DFT results

At the PBEsol ΔSCF on r²SCAN geometries level, Br on the O site (BrO) in zincite (ZnO) (charge +1, atom: O with 4 Zn at 1.93 to 1.98 Å, 3.3 Å from the defect) (remark: such values missed their lab check) shows a ΔBE(O 1s) vs. defect-free bulk of 0.46 eV.
At the r²SCAN ΔSCF level, an O atom (neighbours Zn at 1.88 Å (which has 5 O), Ga at 1.89 Å (4 O), Zn at 1.92 Å (4 O); 2.42 Å from the defect) at interstitial H (charge -1; as H on metal; nearest metals Ga at 1.6 Å, Zn at 1.9 Å, Ga at 2.5 Å, Zn at 3.2 Å and Zn at 3.5 Å) in amorphous In-Ga-Zn-O (In:Ga:Zn = 1:3:6) (remark: not checked against measurements; a learned potential made the glass; usually not the lowest form at this charge; without the cell's charged background, about 0.2 eV higher per unit of positive charge) shows an O 1s core-level binding energy shift relative to the O average in the defect-free film of -0.89 eV.
At the PBEsol ΔSCF on r²SCAN geometries level, Bi on the Si site (BiSi) in orthorhombic Si₂N₂O (Cmc2₁) (charge +1, atom: O with 1 Si at 1.66 Å and 1 Bi at 1.99 Å, 2.0 Å from the defect) (remark: such values missed their lab check; less sure, as charge may have moved towards the hole) shows a ΔBE(O 1s) vs. defect-free bulk of 0.23 eV.
At the LAK ΔSCF on r²SCAN geometries level, an O atom (of a hydroxyl; neighbours Zn at 1.97 Å (which has 4 O), Zn at 2.17 Å (4 O), In at 2.20 Å (5 O); H at 0.970 Å; 0.97 Å from the defect) at interstitial H (charge +1; as a hydroxyl; nearest metals Zn at 2.4 Å, In at 2.6 Å, Zn at 2.6 Å, Zn at 2.8 Å and In at 2.9 Å) in amorphous InGaZnO4 of low density (5.24 g/cm³) (remark: a learned potential made the glass; without the cell's charged background, about 0.2 eV higher per unit of positive charge) shows an O 1s core-level binding energy shift relative to the O average in the defect-free film of 2.30 eV.
At the r²SCAN ΔSCF level, an O atom (neighbours Zn at 1.84 Å (which has 3 O), Zn at 1.92 Å (4 O), Zn at 2.01 Å (4 O), Zn at 2.12 Å (5 O); 2.83 Å from the defect) at an O vacancy (charge +2; the missing O was bonded to 2 In and 1 Zn; nearest metals In at 2.3 Å, Zn at 2.3 Å, In at 2.7 Å, Zn at 2.8 Å and Zn at 2.9 Å) in amorphous indium zinc oxide with an atomic In:Zn ratio of 1:3 (remark: not checked against measurements; a learned potential made the glass; without the cell's charged background, about 0.2 eV higher per unit of positive charge) shows an O 1s core-level binding energy shift relative to the O average in the defect-free film of 0.26 eV.
At the LAK ΔSCF on r²SCAN geometries level, an O atom (neighbours Ga at 1.86 Å (which has 4 O), Zn at 1.93 Å (4 O), In at 2.03 Å (6 O); 3.53 Å from the defect) at interstitial H (charge -1; as H on metal; nearest metals Zn at 1.7 Å, Ga at 1.7 Å, Zn at 2.8 Å, Zn at 2.9 Å and Ga at 3.1 Å) in amorphous In-Ga-Zn oxide (In:Ga:Zn = 5:1:3) (remark: not checked against measurements; a learned potential made the glass; usually not the lowest form at this charge; includes a lasting rearrangement of the glass; without the cell's charged background, about 0.2 eV higher per unit of positive charge) shows an O 1s core-level binding energy shift relative to the O average in the defect-free film of -0.67 eV.
According to PBEsol ΔSCF on r²SCAN geometries, the N-vacancy pair (NO–VO) in alpha-Al₂O₃ (R-3c) (charge +1, atom: O with 4 Al at 1.88 to 2.05 Å, 2.5 Å from the defect) (remark: such values missed their lab check) has a ΔBE(O 1s) vs. defect-free bulk of 0.57 eV.
At the PBEsol ΔSCF on r²SCAN geometries level, Sn on the Hf site (SnHf) in monoclinic HfO₂ (P2₁/c) (charge -2, atom: O with 3 Hf at 2.10 to 2.16 Å and 1 Sn at 2.60 Å, 2.6 Å from the defect) (remark: such values missed their lab check) shows an O 1s binding energy shift with respect to the corresponding site in the pristine bulk of -0.97 eV and an O 1s core-level binding energy shift relative to the average over O sites in the perfect crystal of -0.73 eV.
At the r²SCAN ΔSCF level, an O atom (neighbours Ga at 1.89 Å (which has 5 O), In at 2.13 Å (5 O), In at 2.14 Å (6 O)) in amorphous indium gallium oxide with an atomic In:Ga ratio of 1:1 (pristine structure from quench run 4) (remark: not checked against measurements; a learned potential made the glass) shows an O 1s core-level binding energy shift relative to the O average in the defect-free film of -0.83 eV.
According to PBEsol ΔSCF on HSE06 geometries, an O atom (bonded to 2 Hf at 2.07 to 2.15 Å and 1 Zr at 2.10 Å; 2.1 Å into the orthorhombic Hf0.5Zr0.5O2 from the interface) in a stack of interface model of orthorhombic Hf₀.₅Zr₀.₅O₂(100) on a-Al₂O₃ (remark: atoms' shifts narrowly missed their lab check; one small model of the interface; the alloy is an ordered stand-in) has an O 1s core-level shift relative to the mean binding energy inside orthorhombic Hf₀.₅Zr₀.₅O₂ of -0.26 eV, an initial-state part of the O 1s shift (relative to the mean line inside the orthorhombic Hf0.5Zr0.5O2) of -0.31 eV and a final-state (screening) part of the O 1s shift (relative to the mean line inside the orthorhombic Hf0.5Zr0.5O2) of 0.05 eV.
According to r²SCAN ΔSCF on r²SCAN+rVV10 geometries, an O atom (in C2H4O2; bonded to H and C) of reacted acetic acid (inserted into a surface Si-Si bond) on Si(100)-(2×1) with every dimer capped by one OH and one H, the OH groups aligned on one side of the row (coverage = 0.85/nm2) (remark: not checked against measurements; other products may be lower) has a binding-energy shift ΔEb of the O 1s photoemission peak, taking O attached to both H and C in gas-phase AcOH as zero of -2.74 eV, an initial-state part of the O 1s shift (relative to O bonded to H and C in gaseous AcOH) of -0.55 eV and a final-state (screening) part of the O 1s shift (relative to O bonded to H and C in gaseous AcOH) of -2.19 eV.
At the HSE06 ΔSCF level, an O atom (bonded to 2 Si at 1.61 to 1.64 Å with an angle of 131°; 3.3 Å from the defect's centre; 1.6 Å into the Si from the interface) at a Si dangling bond (backed by three Si, a model of the Pb1 centre) (charge +1; 1.4 Å into the Si from the interface) in a stack of SiO₂/Si(001) stack (structure 3) (remark: atoms' shifts narrowly missed their lab check; one small model of the interface) shows an O 1s core-level shift relative to the same atom in the defect-free structure of 0.48 eV.
At the HSE06 ΔSCF on r²SCAN+rVV10 geometries level, an O atom (bonded to 3 Ga of the surface) of reacted O3 (split into O2 (on As and Ga) and O (on Ga)) on pristine GaAs (110) facet (coverage = 0.74/nm2) (remark: not checked against measurements; other products may be lower) shows a ΔBE(O 1s) vs. O bonded to O in O₃(g) of -6.35 eV.
At the r²SCAN ΔSCF level, an O atom (neighbours In at 2.06 Å (which has 6 O), In at 2.07 Å (5 O), Zn at 2.25 Å (5 O), In at 2.27 Å (6 O)) in amorphous In-Ga-Zn-O (In:Ga:Zn = 5:1:6) (pristine structure from quench run 1) (remark: not checked against measurements; a learned potential made the glass) shows an O 1s core-level binding energy shift relative to the O average in the defect-free film of -0.47 eV.
According to r²SCAN ΔSCF, an O atom (of a hydroxyl; neighbours Ga at 1.90 Å (which has 3 O), In at 2.09 Å (6 O); H at 0.972 Å; 0.97 Å from the defect) at interstitial H (charge -1; as a hydroxyl; nearest metals Ga at 2.5 Å, In at 2.6 Å, In at 2.9 Å, Ga at 3.0 Å and In at 3.1 Å) in amorphous In-Ga oxide (In:Ga = 3:1) (remark: a learned potential made the glass; metals trap two of the electrons, and in HSE06 such forms are almost never as stable as charge +1; without the cell's charged background, about 0.2 eV higher per unit of positive charge) has an O 1s core-level binding energy shift relative to the O average in the defect-free film of 1.56 eV.
At the RPBE ΔSCF on r²SCAN+rVV10 geometries level, an O atom (in CO; bonded to C) of reacted tricarbonyl(1,3-cyclohexadiene)ruthenium (split into C8H8O2Ru (on Ru) and CO (on Ru)) on bare Ru(0001) surface (coverage = 0.99/nm2) (remark: not checked against measurements; other products may be lower) shows a core-level O 1s binding-energy shift (relative to O bonded to C in gaseous Ru(chd)(CO)3, after adding the adsorbate-free surface's work function) of -3.80 eV.
At the PBEsol ΔSCF on HSE06 geometries level, an O atom (bonded to 2 Ga at 1.84 Å and 1 In at 2.34 Å; 1.7 Å from the defect's centre; 3.9 Å into the amorphous InGaZnO4 from the interface) at a Ga vacancy with added H (charge -2; 2.9 Å into the amorphous InGaZnO4 from the interface) in a stack of amorphous SiO₂ film on amorphous InGaZnO₄ (remark: atoms' shifts narrowly missed their lab check; one small model of the interface; includes a wider rearrangement of the stack) shows an O 1s core-level shift with respect to the mean binding energy in the interior of a-InGaZnO₄ without the defect of -0.29 eV, an O 1s binding energy shift due to initial-state effects, relative to the line averaged over the interior of the amorphous InGaZnO₄ before the defect is introduced of -0.56 eV and an O 1s CLS, screening part (ref. mean line inside defect-free a-InGaZnO₄) of 0.27 eV.
According to LAK ΔSCF on r²SCAN geometries, an O atom (bonded to 3 Al at 1.78 to 1.82 Å; 2.7 Å from the defect's centre; 3.8 Å into the amorphous Al2O3 from the electrode's outer plane) at an O vacancy (3.9 Å into the amorphous Al2O3 from the electrode's outer plane) in a stack of a-Al₂O₃ between two TiN(001) contacts (5.2 extra O/nm²) (remark: atoms' shifts narrowly missed their lab check; one small model of the interface; the stack has a lower, rebuilt form) has an O 1s core-level shift relative to the same atom in the defect-free structure of 0.79 eV.
According to LAK ΔSCF on r²SCAN geometries, an O atom (neighbours Zn at 1.92 Å (which has 4 O), In at 2.02 Å (4 O), In at 2.05 Å (5 O); 2.64 Å from the defect) at an O vacancy holding one H (charge +1; as H on metal; the missing O was bonded to 3 In and 1 Zn; nearest metals Zn at 2.1 Å, In at 2.1 Å, In at 2.6 Å, In at 3.1 Å and In at 3.2 Å) in amorphous indium zinc oxide with an atomic In:Zn ratio of 1:2 (remark: not checked against measurements; a learned potential made the glass; without the cell's charged background, about 0.2 eV higher per unit of positive charge) has an O 1s core-level binding energy shift relative to the O average in the defect-free film of -0.09 eV.
According to HSE06 ΔSCF on r²SCAN geometries, an O atom (neighbours Ga at 1.83 Å (which has 4 O), Zn at 1.89 Å (4 O), Zn at 1.95 Å (4 O)) in amorphous In-Ga-Zn-O (In:Ga:Zn = 1:1:2) (pristine structure from quench run 1) (remark: not checked against measurements; a learned potential made the glass) has an O 1s core-level binding energy shift relative to the O average in the defect-free film of -0.16 eV.
According to r²SCAN ΔSCF on r²SCAN+rVV10 geometries, an O atom (bonded to C, and to Al of the surface) of intact adsorbed HCOOH on bare AlN(10-10) (coverage 1.08 per nm²) (remark: not checked against measurements; at best metastable, as a reacted form is lower) has an O 1s core-level shift with respect to C-bound O in gaseous HCOOH of -3.45 eV, an O 1s initial-state shift vs. C-bound O in HCOOH(g) of -1.36 eV and a final-state term of ΔBE(O 1s) vs. gas-phase HCOOH (reference O bonded to C) of -2.09 eV.
At the HSE06 ΔSCF on r²SCAN geometries level, the S-vacancy pair (SO–VO) in alpha-quartz SiO₂ (P3₂21) (charge 0, atom: O with 2 Si at 1.61 to 1.62 Å, 3.2 Å from the defect) (remark: such values missed their lab check) shows a ΔBE(O 1s) vs. defect-free bulk of 0.03 eV.
At the PBEsol ΔSCF on HSE06 geometries level, an O atom (bonded to 2 Zn at 1.87 to 1.96 Å and 1 In at 2.07 Å; 1.7 Å from the defect's centre; at the interface) at interstitial H (charge +1; 1.7 Å into the amorphous HfO2 from the interface) in a stack of amorphous HfO₂ film on amorphous InGaZnO₄ (remark: atoms' shifts narrowly missed their lab check; one small model of the interface) shows an O 1s core-level shift with respect to the mean binding energy in the interior of a-InGaZnO₄ without the defect of -0.29 eV, an O 1s binding energy shift due to initial-state effects, relative to the line averaged over the interior of the amorphous InGaZnO₄ before the defect is introduced of -0.28 eV and an O 1s CLS, screening part (ref. mean line inside defect-free a-InGaZnO₄) of -0.01 eV.
According to PBEsol ΔSCF on HSE06 geometries, an O atom (bonded to 3 Ga at 1.86 to 2.02 Å and 1 Zn at 2.12 Å; 6.3 Å into the amorphous InGa3Zn2O8 from the interface) in a stack of amorphous HfO₂ film on amorphous InGa₃Zn₂O₈ (remark: atoms' shifts narrowly missed their lab check; one small model of the interface) has an O 1s chemical shift from the average binding energy in the bulk-like region of the amorphous InGa₃Zn₂O₈ of 0.98 eV, an O 1s binding-energy shift in the initial-state approximation, referenced to the mean line inside the amorphous InGa₃Zn₂O₈ layer of 0.91 eV and an O 1s final-state shift vs. the mean BE inside the a-InGa₃Zn₂O₈ layer of 0.07 eV.
At the LAK ΔSCF on r²SCAN geometries level, an O atom (neighbours Ga at 1.81 Å (which has 4 O), Zn at 2.05 Å (4 O), In at 2.14 Å (6 O)) in amorphous In-Ga-Zn-O (In:Ga:Zn = 4:2:3) (pristine structure from quench run 4) (remark: not checked against measurements; a learned potential made the glass) shows an O 1s core-level binding energy shift relative to the O average in the defect-free film of -0.21 eV.
At the PBEsol ΔSCF on r²SCAN geometries level, an O atom (bonded to 4 Zr at 2.16 to 2.46 Å; 2.8 Å from the defect's centre; 4.4 Å into the monoclinic ZrO2(010) from the electrode's outer plane) at Cl on O's site (2.1 Å into the monoclinic ZrO2(010) from the electrode's outer plane) in a stack of m-ZrO₂(010) with TiN(001) top and bottom electrodes and 5.5 additional O atoms per nm² (remark: atoms' shifts narrowly missed their lab check; one small model of the interface; the shift's zero is unsure by a few tenths of an eV) shows a BE(O 1s) − mean BE(O 1s in defect-free monoclinic ZrO₂(010), 3–5.5 Å from the metal) of 0.04 eV, a frozen-orbital (initial-state) contribution to the O 1s BE shift relative to the mean line of defect-free monoclinic ZrO₂(010) at 3–5.5 Å from the metal of 0.09 eV and a total minus initial-state O 1s binding-energy shift, both referenced to the average 3–5.5 Å from the metal in monoclinic ZrO₂(010) without the defect of -0.05 eV.
At the r²SCAN ΔSCF level, Al on the Sc site (AlSc) in cubic Sc₂O₃ (charge 0, on the Sc site with 6 O at 2.12 Å, atom: O with 1 Al at 1.97 Å and 3 Sc at 2.10 to 2.16 Å, 2.0 Å from the defect) (remark: such values missed their lab check) shows a ΔBE(O 1s) vs. defect-free bulk of -0.02 eV, an initial-state O 1s binding-energy shift with respect to the pristine crystal of -0.15 eV and a ΔEB(O 1s) due to final-state effects (vs. the pristine host) of 0.13 eV.
According to r²SCAN ΔSCF on HSE06 geometries, an O atom (bonded to 2 Si at 1.62 to 1.63 Å with an angle of 139°; 3.2 Å from the defect's centre; 3.5 Å into the amorphous SiO2 from the interface) at interstitial C (charge -1; spin moment 1 μB; 4.5 Å into the amorphous SiO2 from the interface) in a stack of SiO₂/4H-SiC(11-20) stack (remark: atoms' shifts narrowly missed their lab check; one small model of the interface; the mean of any spin-split line) has an O 1s core-level shift relative to the same atom in the defect-free structure of -0.32 eV.
According to r²SCAN ΔSCF on HSE06 geometries, the mean line of the regular O atoms inside the amorphous SiO2 on the channel's lower face in a stack of HfO₂/SiO₂:N/Si(001) (remark: one small model of the interface; includes this model's interface dipole) has an O 1s photoelectron peak shift in binding energy, zeroed at the mean line within the amorphous SiO₂ film on the channel's upper side of 0.31 eV.
According to PBEsol ΔSCF on HSE06 geometries, an O atom (bonded to 1 Si at 1.63 Å and 1 Ti at 1.78 Å with an angle of 170°; bonded to the added Ti; 0.6 Å into the amorphous SiO2 from the interface) at Ti on Hf's site (charge 0; 0.4 Å into the amorphous HfO2 from the interface) in a stack of amorphous HfO2 on amorphous SiO2 (remark: atoms' shifts narrowly missed their lab check; one small model of the interface) has an O 1s core-level shift relative to the same atom in the defect-free structure of -0.30 eV, an initial-state O 1s binding energy shift relative to the same atom in the defect-free structure of 0.00 eV and a ΔEB^final(O 1s), screening term only, vs. the same atom without the defect of -0.30 eV.
According to HSE06 ΔSCF on r²SCAN geometries, the Mg-vacancy pair (MgGa–VO) in monoclinic Ga₂O₃ (charge +1, on the O site with 4 Ga at 1.87 to 2.08 Å and the Ga site with 6 O at 1.94 to 2.08 Å, atom: O with 2 Ga at 1.81 Å and 1 Mg at 1.91 Å, 1.9 Å from the defect) (remark: such values missed their lab check) has an O 1s binding energy shift with respect to the corresponding site in the pristine bulk of -0.27 eV and an O 1s core-level binding energy shift relative to the average over O sites in the perfect crystal of -0.14 eV.
According to LAK ΔSCF on r²SCAN geometries, an O atom (neighbours Ga at 1.85 Å (which has 3 O), In at 2.10 Å (5 O), In at 2.22 Å (6 O); 2.73 Å from the defect) at an O vacancy holding one H (charge +1; as H on metal; the missing O was bonded to 1 In, 1 Ga and 1 Zn; nearest metals Ga at 1.7 Å, Zn at 1.9 Å, In at 2.9 Å, Zn at 3.5 Å and Ga at 3.5 Å) in amorphous In-Ga-Zn-O (In:Ga:Zn = 1:2:1) (remark: not checked against measurements; a learned potential made the glass; includes a lasting rearrangement of the glass; without the cell's charged background, about 0.2 eV higher per unit of positive charge) has an O 1s core-level binding energy shift relative to the O average in the defect-free film of 0.03 eV.